DFT results

PBE0-D3(BJ)//ωB97X-D3(BJ) predicts that the fragmentation of gaseous V(NH2)2 into V(NH2) and NH2⁻ upon electron capture (remark: not checked against measurements) has a thermochemical threshold energy at 0 K of 3.05 eV.
B2GP-PLYP-D3(BJ)//ωB97X-D3(BJ) predicts that the gas-phase dissociative ionization e⁻ + As(tBu)Cl2 → As(tBu)Cl⁺ + Cl + 2 e⁻ (remark: not checked against measurements) has a thermochemical threshold energy at 0 K of 11.15 eV.
B2GP-PLYP-D3(BJ)//ωB97X-D3(BJ) gives the gas-phase dissociative ionization e⁻ + Mo(NtBu)2(NMe2) → Mo(NtBu)(NMe2)⁺ + NtBu + 2 e⁻ (remark: not checked against measurements; a ground state's spin is unsure; spin-contaminated) a thermochemical threshold energy at 0 K of 11.51 eV.
B2GP-PLYP-D3(BJ)//ωB97X-D3(BJ) gives the gas-phase reaction e + AgCl(CO) → Ag(CO) + Cl⁺ + 2e (remark: not checked against measurements) a thermochemical threshold energy at 0 K of 17.08 eV.
B2GP-PLYP-D3(BJ)//ωB97X-D3(BJ) gives the gas-phase dissociative electron attachment e⁻ + Nb(NtBu)(NEt2) → Nb(NEt2) + NtBu⁻ (remark: not checked against measurements; a ground state's spin is unsure) a thermochemical threshold energy at 0 K of 5.25 eV.
r²SCAN-D4//ωB97X-D3(BJ) gives the gas-phase reaction e + ReO2Cl3 → ReO2Cl2 + Cl⁺ + 2e (remark: not checked against measurements) a thermochemical threshold energy at 0 K of 15.23 eV.
PBE0-D3(BJ)//ωB97X-D3(BJ) predicts that the Ni(CO)(N2)⁺ + CO + 2e⁻ channel in electron ionization of gas-phase Ni(CO)2(N2) (remark: not checked against measurements; the double hybrid and the other functionals disagree) has a thermochemical threshold energy at 0 K of 8.68 eV.
B2GP-PLYP-D3(BJ)//ωB97X-D3(BJ) predicts that the gas-phase dissociative ionization e⁻ + SiF3(acac) → SiF3⁺ + acac + 2 e⁻ (acac: acetylacetonato) (remark: not checked against measurements) has a thermochemical threshold energy at 0 K of 13.90 eV.
r²SCAN-D4//ωB97X-D3(BJ) gives the gas-phase DEA channel Zr(SiCl3)Cl3 + e⁻ → ZrCl3⁻ + SiCl3 (remark: not checked against measurements; a ground state's spin is unsure) a thermochemical threshold energy at 0 K of 1.03 eV.
CCSD(T)//ωB97X-D3(BJ) gives the gas-phase EI fragmentation Li(OAc) + e⁻ → [OAc]⁺ (rearrangement ion) + Li + 2e⁻ (remark: not checked against measurements) a thermochemical threshold energy at 0 K of 12.92 eV.
PBE0-D3(BJ)//ωB97X-D3(BJ) predicts that the gas-phase dissociative electron attachment e⁻ + NbCl4(SMe) → NbCl3(SMe) + Cl⁻ (remark: not checked against measurements) has a thermochemical threshold energy at 0 K of -0.61 eV.
PBE0-D3(BJ)//ωB97X-D3(BJ) predicts that the reaction ReCl5(g) + e⁻ → ReCl4⁻(g) + Cl(g) (remark: not checked against measurements) has a thermochemical threshold energy at 0 K of -0.75 eV.
ωB97M-V//ωB97X-D3(BJ) predicts that the gas-phase ion-pair formation e⁻ + SeHPh → SeH⁻ + Ph⁺ + e⁻ (remark: not checked against measurements) has a thermochemical threshold energy at 0 K of 9.14 eV.
ωB97M-V//ωB97X-D3(BJ) gives the gas-phase DEA channel B(SH)3 + e⁻ → B(SH)2⁻ + SH (remark: not checked against measurements) a thermochemical threshold energy at 0 K of 3.20 eV.
B2GP-PLYP-D3(BJ)//ωB97X-D3(BJ) predicts that the gas-phase dissociative ionization e⁻ + CF3CH=CHF → CF3CHCF + H⁺ + 2 e⁻ (parent molecule: (E)-1,3,3,3-tetrafluoropropene) (remark: this method's mean absolute error is over its lab check's limit) has a thermochemical threshold energy at 0 K of 18.37 eV.
r²SCAN-D4//ωB97X-D3(BJ) predicts that the gas-phase dissociative ionization e⁻ + NEt → H2CN⁺ (rearranged) + CH3 + 2 e⁻ (parent molecule: ethylnitrene) (remark: not checked against measurements) has a thermochemical threshold energy at 0 K of 8.55 eV.
B2GP-PLYP-D3(BJ)//ωB97X-D3(BJ) gives the gas-phase ion-pair formation e⁻ + Cu(acac)(C2H4) → Cu(C2H4)⁺ + acac⁻ + e⁻ (acac: acetylacetonato) (remark: not checked against measurements) a thermochemical threshold energy at 0 K of 8.08 eV.
r²SCAN-D4//ωB97X-D3(BJ) predicts that the ReO3 + H⁻ channel of DEA to gaseous ReO3H (remark: not checked against measurements) has a thermochemical threshold energy at 0 K of 2.78 eV.
CCSD(T)//ωB97X-D3(BJ) predicts that the reaction TiF2Cl2(g) + e⁻ → TiF2Cl⁻(g) + Cl(g) (remark: not checked against measurements; some of this molecule's thresholds have a large triples correction; a ground state's spin is unsure) has a thermochemical threshold energy at 0 K of 2.66 eV.
ωB97M-V//ωB97X-D3(BJ) gives the gas-phase ion-pair formation e⁻ + InMe(OSiH3) → In(OSiH3)⁺ + CH3⁻ + e⁻ (remark: not checked against measurements) a thermochemical threshold energy at 0 K of 9.82 eV.
CCSD(T)//ωB97X-D3(BJ) gives the gas-phase dissociative electron attachment e⁻ + GeMeEt → GeMe + C2H5⁻ (remark: not checked against measurements) a thermochemical threshold energy at 0 K of 2.82 eV.
B2GP-PLYP-D3(BJ)//ωB97X-D3(BJ) predicts that the gas-phase dissociative ionization e⁻ + SeH(OEt) → SeH⁺ + OEt + 2 e⁻ (remark: not checked against measurements; a structure keeps a stray imaginary mode) has a thermochemical threshold energy at 0 K of 11.85 eV.
ωB97M-V//ωB97X-D3(BJ) gives electron-impact ion-pair formation from gas-phase InOF giving InF⁺ and O⁻ (remark: not checked against measurements) a thermochemical threshold energy at 0 K of 10.42 eV.
B2GP-PLYP-D3(BJ)//ωB97X-D3(BJ) gives the gas-phase dissociative electron attachment e⁻ + Zn(acac)2 → Zn(acac)⁻ + acac (acac: acetylacetonato) (remark: not checked against measurements) a thermochemical threshold energy at 0 K of 3.08 eV.
r²SCAN-D4//ωB97X-D3(BJ) predicts that the gas-phase dissociative ionization e⁻ + Ir(MeCp)(C4H6) → Ir(MeCp) + 1,3-C4H6⁺ + 2 e⁻ (ligand: butadiene) (remark: not checked against measurements) has a thermochemical threshold energy at 0 K of 13.34 eV.
ωB97M-V//ωB97X-D3(BJ) predicts that the InCl2⁺ + H2O + 2e⁻ channel in electron ionization of gas-phase InCl2(OH2) (remark: not checked against measurements) has a thermochemical threshold energy at 0 K of 8.73 eV.
ωB97M-V//ωB97X-D3(BJ) gives dissociative electron attachment to gas-phase ZrS producing Zr⁻ and S (remark: not checked against measurements; a ground state's spin is unsure; spin-contaminated; an atom's spin-orbit lowering may be too small) a thermochemical threshold energy at 0 K of 5.16 eV.
ωB97M-V//ωB97X-D3(BJ) gives the gas-phase reaction e + VO2Cl → VOCl + O⁺ + 2e (remark: not checked against measurements; unsure, as CCSD(T) disagrees) a thermochemical threshold energy at 0 K of 18.73 eV.
B2GP-PLYP-D3(BJ)//ωB97X-D3(BJ) gives the gas-phase electron-impact dissociative ionization SO + e⁻ → O⁺ + S + 2e⁻ (remark: not checked against measurements) a thermochemical threshold energy at 0 K of 18.93 eV.
ωB97M-V//ωB97X-D3(BJ) predicts that the Rh(O2CH)⁺ + O2CH + 2e⁻ channel in electron ionization of gas-phase Rh(O2CH)2 (remark: not checked against measurements) has a thermochemical threshold energy at 0 K of 12.32 eV.
CCSD(T)//ωB97X-D3(BJ) predicts that the gas-phase ion-pair formation e⁻ + InHBr2 → InBr2⁺ + H⁻ + e⁻ (remark: not checked against measurements) has a thermochemical threshold energy at 0 K of 9.89 eV.
r²SCAN-D4//ωB97X-D3(BJ) predicts that S⁻ formation from gas-phase OsS by electron attachment with loss of atomic Os (remark: not checked against measurements; includes a large, rough spin-orbit shift) has a thermochemical threshold energy at 0 K of 2.17 eV.